DFT results

r2SCAN shifted to the HSE06 gap predicts that Eu2H3Cl (P-3m1) has a long-wavelength refractive index of 2.38, a high-frequency relative permittivity of 5.67, a refractive index n (λ = 589 nm) of 2.71, a birefringence Δn at long wavelengths of 0.193, a 589 nm birefringence of 0.150 and a photon energy hν at the 1 per micron onset of direct absorption of 1.62 eV.
r2SCAN+rVV10 shifted to the HSE06 gap predicts that KErIn2I6 (R3) has a long-wavelength refractive index of 2.13, a high-frequency relative permittivity of 4.52, a refractive index n (λ = 589 nm) of 2.26, a birefringence Δn at long wavelengths of 0.059, a 589 nm birefringence of 0.082 and an Abbe number of 11.
r2SCAN shifted to the HSE06 gap predicts that Ag₂CrV₂S₆ (C2/m, No. 12) has a long-wavelength refractive index of 3.52, a high-frequency relative permittivity of 12.4, a refractive index n (λ = 589 nm) of 2.77, a birefringence Δn at long wavelengths of 1.199, a 589 nm birefringence of 1.365 and a photon energy hν at the 1 per micron onset of direct absorption of 1.04 eV.
r2SCAN+rVV10 shifted to the HSE06 gap predicts that C₃H₉Li₂NO₇S (P-1, No. 2) has a long-wavelength refractive index of 1.54, a high-frequency relative permittivity of 2.39, a refractive index n (λ = 589 nm) of 1.56, a birefringence Δn at long wavelengths of 0.076, a 589 nm birefringence of 0.080 and an Abbe number of 77.